{"formula": "BaNb₂O₆", "sg": "Pmma", "case": "-0.8% biaxial strain in the (010) plane", "xc": "EV93", "hole effective mass (harmonic mean over directions) [m₀]": 2.242}
{"formula": "GaO₆Y₃", "sg": "Cmc2₁", "case": "+1% biaxial strain in the (001) plane", "xc": "hybrid DFT (HSE06)", "remark": "doubtful", "hole effective mass (harmonic mean over directions) [m₀]": 1.717}
{"formula": "C₇H₃ClN₂O₂", "sg": "P1̄", "xc": "rVV10", "remark": "doubtful", "hole effective mass (harmonic mean over directions) [m₀]": 3.907}
{"formula": "Sc4In3N7", "sg": "I4/mmm", "case": "+1% biaxial strain in the (001) plane, other dimensions held", "xc": "DFT-PBEsol", "hole effective mass (harmonic mean over directions) [m₀]": 0.498, "E_strain [meV/atom]": 3.078, "average in-plane stress (σ_xx + σ_yy)/2 (tensile > 0) [GPa]": 4.365}
{"formula": "C₁₆H₂₂N₂O₄S", "sg": "P1", "case": "at 2 GPa", "xc": "HLE17", "hole effective mass (harmonic mean over directions) [m₀]": 1.289}
{"formula": "Mg2Pb2S3Se", "sg": "Cmm2", "xc": "GAM", "hole effective mass (harmonic mean over directions) [m₀]": 0.623}
{"formula": "Ga₅In₂P₇", "sg": "R3m", "xc": "AM05", "hole effective mass (harmonic mean over directions) [m₀]": 0.269}
{"formula": "ZrGeSiN4", "sg": "Imma", "xc": "DFT (r2SCAN)", "remark": "doubtful", "hole effective mass (harmonic mean over directions) [m₀]": 0.741}
{"formula": "C₅N₄", "sg": "R3c", "case": "+4.5% shear strain between [1-100] and [11-20]", "xc": "SCAN+rVV10", "remark": "doubtful", "hole effective mass (harmonic mean over directions) [m₀]": 3.153}
{"formula": "HIMnO", "sg": "Pmc2₁", "case": "-3% biaxial strain in the (010) plane", "xc": "DFT (r2SCAN)", "hole effective mass (harmonic mean over directions) [m₀]": 0.507, "largest local magnetic moment (spin contribution) [μ_B]": 4.512, "E_strain [meV/atom]": 7.866, "average in-plane stress (σ_xx + σ_yy)/2 (tensile > 0) [GPa]": -2.484}
{"formula": "C₂H₁₂Al₂N₂", "sg": "P2₁/c", "xc": "MVS", "hole effective mass (harmonic mean over directions) [m₀]": 1.748}
{"formula": "O₃PbSr", "sg": "R3̄c", "xc": "LDA+U+SOC", "remark": "doubtful", "hole effective mass (harmonic mean over directions) [m₀]": 1.021}
{"formula": "chalcopyrite AgGaS₂", "sg": "I4̄2d", "case": "+1.6% biaxial strain in the (100) plane", "xc": "DFT-PBEsol", "hole effective mass (harmonic mean over directions) [m₀]": 0.352, "E_strain [meV/atom]": 2.073, "average in-plane stress (σ_xx + σ_yy)/2 (tensile > 0) [GPa]": 1.031}
{"formula": "HfO₂", "sg": "Pa3̄", "xc": "DFT-PBEsol", "remark": "doubtful: two programs disagree under PBEsol", "hole effective mass (harmonic mean over directions) [m₀]": 2.188}
{"formula": "CdF₆Sr₂", "sg": "Cmce", "xc": "DFT-PBEsol", "remark": "doubtful", "hole effective mass (harmonic mean over directions) [m₀]": 5.601}
{"formula": "Br₂Cl₂CsLu", "sg": "R3m", "case": "at 0.5 GPa", "xc": "DFT (r2SCAN)", "hole effective mass (harmonic mean over directions) [m₀]": 2.224}
{"formula": "O₅TiW", "sg": "Cm", "xc": "GAM", "hole effective mass (harmonic mean over directions) [m₀]": 2.386}
{"formula": "rhombohedral perovskite KNbO₃", "case": "+0.75% shear strain between [11-20] and [1-100]", "xc": "DFT-PBEsol", "remark": "doubtful", "hole effective mass (harmonic mean over directions) [m₀]": 1.584}
{"formula": "beta-tridymite O₂Si", "sg": "P6₃/mmc", "xc": "LDA+U", "remark": "doubtful", "hole effective mass (harmonic mean over directions) [m₀]": 1.429}
{"formula": "ordered InTe₀.₅Se₀.₅", "sg": "P6̄m2", "xc": "r2SCAN+D3(BJ)", "hole effective mass (harmonic mean over directions) [m₀]": 0.138}
{"formula": "LuO₇Ti₂Y", "sg": "C2", "xc": "mBJ", "remark": "doubtful", "hole effective mass (harmonic mean over directions) [m₀]": 2.622}
{"formula": "O1-NiO₂", "sg": "P3̄m1", "case": "+1.6% uniaxial strain along [1-100], other dimensions held", "xc": "HSE06+D3", "remark": "doubtful", "hole effective mass (harmonic mean over directions) [m₀]": 1.833}
{"formula": "InTaO4", "sg": "Cmcm", "case": "-2.4% biaxial strain in the (001) plane, other dimensions held", "xc": "DFT (r2SCAN)", "hole effective mass (harmonic mean over directions) [m₀]": 1.424, "E_strain [meV/atom]": 11.19, "average in-plane stress (σ_xx + σ_yy)/2 (tensile > 0) [GPa]": -5.173}
{"formula": "BrCl₃Cs₂Sn", "sg": "I4mm", "xc": "DFT (LDA)", "hole effective mass (harmonic mean over directions) [m₀]": 0.155}